Task: estimate the hybrid DFT (HSE06) result for BaCu6As2 (No. 123) (relaxed using the r2SCAN functional).
Answer: ρλ along the a axis at constant λ 19.9 ×10⁻¹⁶ Ω m², ρλ along the c axis at constant λ 25.9 ×10⁻¹⁶ Ω m² and ρλ product (constant mean free path, from the direction-averaged conductivity) 21.6 ×10⁻¹⁶ Ω m²

Task: estimate the DFT (r2SCAN) result for La3Ta2N6 (I4/mmm) (r2SCAN structure).
Answer: ρλ along the a axis at constant λ 26.0 ×10⁻¹⁶ Ω m², ρλ along the c axis at constant λ 632 ×10⁻¹⁶ Ω m² and ρλ product (constant mean free path, from the direction-averaged conductivity) 38.2 ×10⁻¹⁶ Ω m²

Task: estimate the DFT (r2SCAN) result for LaRhIn5 (P4/mmm) (r2SCAN structure).
Answer: ρλ along the a axis at constant λ 16.3 ×10⁻¹⁶ Ω m², ρλ along the c axis at constant λ 24.2 ×10⁻¹⁶ Ω m² and ρλ product (constant mean free path, from the direction-averaged conductivity) 18.3 ×10⁻¹⁶ Ω m²

Q: What does DFT (r2SCAN) give for LaCu2 (No. 191) (relaxed using the r2SCAN functional)?
A: The ρλ along the a axis at constant λ is 9.96 ×10⁻¹⁶ Ω m², the ρλ along the c axis at constant λ is 15.6 ×10⁻¹⁶ Ω m² and the ρλ product (constant mean free path, from the direction-averaged conductivity) is 11.3 ×10⁻¹⁶ Ω m².

Q: What does DFT (PBEsol) give for Na5Sn2 (R-3m) (r2SCAN structure)?
A: The ρλ along the a axis at constant λ is 31.3 ×10⁻¹⁶ Ω m², the ρλ along the c axis at constant λ is 50.3 ×10⁻¹⁶ Ω m² and the ρλ product (constant mean free path, from the direction-averaged conductivity) is 35.8 ×10⁻¹⁶ Ω m².

Task: estimate the hybrid DFT (HSE06) result for ZrCuSiP (No. 129) (relaxed using the r2SCAN functional).
Answer: ρλ along the a axis at constant λ 26.8 ×10⁻¹⁶ Ω m², ρλ along the c axis at constant λ 67.0 ×10⁻¹⁶ Ω m² and ρλ product (constant mean free path, from the direction-averaged conductivity) 33.5 ×10⁻¹⁶ Ω m²

Task: estimate the r2SCAN + SOC result for La4As3 (No. 220) (relaxed using the r2SCAN functional) (remark: without dispersion, so weakly bound layers or chains may lie too far apart).
Answer: ρ₀λ figure of merit in the constant-mean-free-path approximation 23.1 ×10⁻¹⁶ Ω m²

Task: estimate the DFT (r2SCAN) result for LuSn2 (No. 63) (r2SCAN-optimized geometry with lattice parameters c < a < b).
Answer: ρλ along the a axis at constant λ 16.2 ×10⁻¹⁶ Ω m², ρλ along the b axis at constant λ 19.0 ×10⁻¹⁶ Ω m², ρλ along the c axis at constant λ 11.6 ×10⁻¹⁶ Ω m² and ρλ product (constant mean free path, from the direction-averaged conductivity) 15.0 ×10⁻¹⁶ Ω m²

Task: estimate the hybrid DFT (HSE06) result for TaFeP (No. 62) (structure optimized with r2SCAN, axes chosen so that c > a > b).
Answer: ρλ along the a axis at constant λ 52.7 ×10⁻¹⁶ Ω m², ρλ along the b axis at constant λ 29.9 ×10⁻¹⁶ Ω m², ρλ along the c axis at constant λ 37.3 ×10⁻¹⁶ Ω m² and ρλ product (constant mean free path, from the direction-averaged conductivity) 37.9 ×10⁻¹⁶ Ω m²

Task: estimate the DFT (PBEsol) result for Nb2B3 (Cmcm) (r2SCAN structure, axes c < a < b).
Answer: ρλ along the a axis at constant λ 11.0 ×10⁻¹⁶ Ω m², ρλ along the b axis at constant λ 14.2 ×10⁻¹⁶ Ω m², ρλ along the c axis at constant λ 8.47 ×10⁻¹⁶ Ω m² and ρλ product (constant mean free path, from the direction-averaged conductivity) 10.7 ×10⁻¹⁶ Ω m²

Q: What does r2SCAN + SOC give for CuPtAsS2 (Cmc21) (r2SCAN structure, axes a < c < b) (remark: its Fermi surface is small, so slight doping could change this greatly; it has a gap, or nearly one, in some functional, so may be no metal)?
A: The ρλ along the a axis at constant λ is 377 ×10⁻¹⁶ Ω m², the ρλ along the b axis at constant λ is 622 ×10⁻¹⁶ Ω m², the ρλ along the c axis at constant λ is 528 ×10⁻¹⁶ Ω m² and the ρλ product (constant mean free path, from the direction-averaged conductivity) is 488 ×10⁻¹⁶ Ω m².

Task: estimate the hybrid DFT (HSE06) result for LaPd2As2 (No. 139) (relaxed using the r2SCAN functional).
Answer: ρλ along the a axis at constant λ 22.1 ×10⁻¹⁶ Ω m², ρλ along the c axis at constant λ 15.6 ×10⁻¹⁶ Ω m² and ρλ product (constant mean free path, from the direction-averaged conductivity) 19.4 ×10⁻¹⁶ Ω m²

Q: What does hybrid DFT (HSE06) give for LaAuBi2 (No. 129) (relaxed using the r2SCAN functional) (remark: without dispersion, so weakly bound layers or chains may lie too far apart)?
A: The ρλ along the a axis at constant λ is 18.0 ×10⁻¹⁶ Ω m², the ρλ along the c axis at constant λ is 38.0 ×10⁻¹⁶ Ω m² and the ρλ product (constant mean free path, from the direction-averaged conductivity) is 21.8 ×10⁻¹⁶ Ω m².

Q: What does DFT (PBEsol) give for LaIrGe3 (No. 107) (relaxed using the r2SCAN functional)?
A: The ρλ along the a axis at constant λ is 24.4 ×10⁻¹⁶ Ω m², the ρλ along the c axis at constant λ is 17.8 ×10⁻¹⁶ Ω m² and the ρλ product (constant mean free path, from the direction-averaged conductivity) is 21.7 ×10⁻¹⁶ Ω m².

Q: What does LAK give for LuTe3 (No. 63) (r²SCAN geometry, a < c < b setting) (remark: without dispersion, so weakly bound layers or chains may lie too far apart)?
A: The ρλ along the a axis at constant λ is 14.0 ×10⁻¹⁶ Ω m², the ρλ along the b axis at constant λ is 3420 ×10⁻¹⁶ Ω m², the ρλ along the c axis at constant λ is 14.0 ×10⁻¹⁶ Ω m² and the ρλ product (constant mean free path, from the direction-averaged conductivity) is 20.9 ×10⁻¹⁶ Ω m².

Task: estimate the DFT (r2SCAN) result for antiperovskite Ni3CdN (relaxed using the r2SCAN functional).
Answer: ρ₀λ figure of merit in the constant-mean-free-path approximation 13.7 ×10⁻¹⁶ Ω m²

Q: What does r2SCAN + SOC give for Nb2CS MAX phase (relaxed using the r2SCAN functional)?
A: The ρλ along the a axis at constant λ is 9.11 ×10⁻¹⁶ Ω m², the ρλ along the c axis at constant λ is 29.8 ×10⁻¹⁶ Ω m² and the ρλ product (constant mean free path, from the direction-averaged conductivity) is 11.9 ×10⁻¹⁶ Ω m².

Task: estimate the DFT (r2SCAN) result for hcp Ru (P63/mmc) (remark: not checked against measurements).
Answer: ρλ along the a axis at constant λ 5.15 ×10⁻¹⁶ Ω m², ρλ along the c axis at constant λ 3.80 ×10⁻¹⁶ Ω m² and ρλ averaged over directions at constant λ 4.61 ×10⁻¹⁶ Ω m²

Task: estimate the DFT (PBEsol) result for Y4C5 (No. 55) (r2SCAN-optimized geometry with lattice parameters c < a < b).
Answer: ρλ along the a axis at constant λ 26.1 ×10⁻¹⁶ Ω m², ρλ along the b axis at constant λ 23.3 ×10⁻¹⁶ Ω m², ρλ along the c axis at constant λ 16.4 ×10⁻¹⁶ Ω m² and ρλ product (constant mean free path, from the direction-averaged conductivity) 21.1 ×10⁻¹⁶ Ω m²

Task: estimate the LAK result for delta′-Ti2N (relaxed using the r2SCAN functional).
Answer: ρλ along the a axis at constant λ 15.4 ×10⁻¹⁶ Ω m², ρλ along the c axis at constant λ 24.2 ×10⁻¹⁶ Ω m² and ρλ product (constant mean free path, from the direction-averaged conductivity) 17.5 ×10⁻¹⁶ Ω m²

Task: estimate the hybrid DFT (HSE06) result for HfGa2 (No. 141) (relaxed using the r2SCAN functional).
Answer: ρλ along the a axis at constant λ 15.6 ×10⁻¹⁶ Ω m², ρλ along the c axis at constant λ 30.5 ×10⁻¹⁶ Ω m² and ρλ product (constant mean free path, from the direction-averaged conductivity) 18.6 ×10⁻¹⁶ Ω m²

Q: What does DFT (PBEsol) give for La3Ru8B6 (Fmmm) (r2SCAN structure, axes a < b < c)?
A: The ρλ along the a axis at constant λ is 10.7 ×10⁻¹⁶ Ω m², the ρλ along the b axis at constant λ is 19.1 ×10⁻¹⁶ Ω m², the ρλ along the c axis at constant λ is 20.3 ×10⁻¹⁶ Ω m² and the ρλ product (constant mean free path, from the direction-averaged conductivity) is 15.4 ×10⁻¹⁶ Ω m².

Q: What does r2SCAN + SOC give for SrPb3 (No. 221) (relaxed using the r2SCAN functional) (remark: the lattice has imaginary phonons at 295 K in one or more functionals)?
A: The ρ₀λ figure of merit in the constant-mean-free-path approximation is 30.3 ×10⁻¹⁶ Ω m².

Task: estimate the hybrid DFT (HSE06) result for Li2AuSn (No. 216) (relaxed using the r2SCAN functional).
Answer: ρ₀λ figure of merit in the constant-mean-free-path approximation 11.9 ×10⁻¹⁶ Ω m²